With DFT (PBE), we obtain for MoP in P-6m2 a softest optical mode frequency at q = 0 (negative if unstable) of 386.9 1/cm. With DFT (PBE), we obtain for ordered Hf$_{0.75}$Ti$_{0.25}$O$_{2}$ in #71 ((001) in-plane biaxial strain of +0.75%) a calculated electronic band gap of 2.48 eV. Calculations on lead zirconate titanate 50/50 in #25 with DFT (PBEsol) yield an atomic volume of 13.6 Å3/atom. Calculations on AlO₃Ti in P3m1 with MS2 yield a largest local magnetic moment (spin contribution) of 0.838 Bohr magnetons. With DFT-LDA, we obtain for Ni5Zn2Al3 in P4/mmm (+2% biaxial strain in the (100) plane) a density of states within about 0.2 eV of the Fermi energy of 0.473 states/eV per atom. With PW91, we obtain for Pb$_{2}$FeAsO$_{6}$ in #225 (5 GPa) an atomic volume of 11.8 Å3/atom. Calculations on MnFe$_{2}$Co$_{2}$ in #69 (under biaxial strain of +2.25% in the (001) plane, other dimensions fixed) with DFT (PBE) yield a density of states within about 0.2 eV of the Fermi energy of 1.007 states/eV per atom, a spin polarization ratio near the Fermi energy of 7.39 % and a largest local magnetic moment (spin contribution) of 2.533 Bohr magnetons. Calculations on BiIn$_{3}$O$_{6}$ in #146 ((0001) in-plane biaxial strain of +1%) with DFT (PBEsol) yield a calculated smallest valence-to-conduction band gap at the same k-point of 2.200 eV.